Computed values

In the lab, unstrained AlAs (zincblende, F-43m) shows a smallest direct gap of 3.0 eV. Within GW (G0W0 from PBE), wurtzite AlAs (+2% uniaxial deformation along [0001]) is found to have a calculated lowest direct band-gap energy E_dir of 2.441 eV.
Within DFT-LDA, downeyite (SeO₂) (shear strain of +4.5% between the [110] and [001] directions) is found to have a calculated lowest direct band-gap energy E_dir of 3.740 eV.
Cd₃Zn₅S₆Te₂ (space group #156) (under biaxial strain of +1.6% in the (0001) plane) was studied in TPSSh, where its calculated lowest direct band-gap energy E_dir equals 1.113 eV.
CO₂ (space group #64) was studied in HSE06+D3(BJ), where its calculated lowest direct band-gap energy E_dir equals 8.965 eV and its median photon energy hν for optical transitions equals 11.55 eV.
C₁₆H₁₀O₄S₁₀ (space group #2) (at 2 GPa) was studied in DFT-LDA, where its calculated lowest direct band-gap energy E_dir equals 0.509 eV.
Within HSE06 hybrid DFT, Be₈CoIrAl₂ (space group #115) (+1% uniaxial deformation along [100]) (remark: doubtful: the k-points may have missed a band edge, or a crossing of bands) is found to have a calculated lowest direct band-gap energy E_dir of 0.925 eV.
In₂GaAlO₄ (space group #82) was studied in GGA-PBEsol, where its calculated lowest direct band-gap energy E_dir equals 1.678 eV.
NaBa4Ta3O12 (space group Im-3m) (+4.5% shear strain between [110] and [001]) was studied in HSEsol+SOC, where its calculated lowest direct band-gap energy E_dir equals 4.338 eV.
Within GGA-PBEsol, Rb₂HfCl₄Br₂ (space group #12) (constrained to the Cs₂HfCl₄Br₂ lattice) is found to have a calculated lowest direct band-gap energy E_dir of 3.712 eV.
monoclinic CBr₄ (space group #15) (at 4 GPa) was studied in HSE06+D3(BJ), where its calculated lowest direct band-gap energy E_dir equals 3.750 eV and its hole effective mass (harmonic mean over directions) equals 3.045 mₑ.
Zr₂SiGeO₈ (space group #119) was studied in HSE06 hybrid DFT, where its calculated lowest direct band-gap energy E_dir equals 6.793 eV, its hole effective mass (harmonic mean over directions) equals 2.678 mₑ and its median photon energy hν for optical transitions equals 11.11 eV.
Within r2SCAN meta-GGA, CsH₃Cd₂S₂O₁₀ (space group #12) is found to have a calculated lowest direct band-gap energy E_dir of 4.011 eV.
Within HSE06 hybrid DFT, Ca₃Hf₂S₇ (space group #139) is found to have a calculated lowest direct band-gap energy E_dir of 1.661 eV and a hole effective mass (harmonic mean over directions) of 0.632 mₑ.
Cs₂PbF₂Br₂Cl₂ (space group #69) was studied in HSE06 hybrid DFT, where its calculated lowest direct band-gap energy E_dir equals 2.746 eV.
MgIn₂GeN₄ (space group #25) was studied in HSE06 hybrid DFT, where its calculated lowest direct band-gap energy E_dir equals 1.124 eV.
Sn₃GeO₈ (space group #71) (under biaxial strain of -2.4% in the (001) plane) was studied in HSE06 hybrid DFT, where its calculated lowest direct band-gap energy E_dir equals 3.545 eV, its median photon energy hν for optical transitions equals 12.22 eV and its average in-plane normal stress (+ tensile, − compressive) equals -16.52 GPa.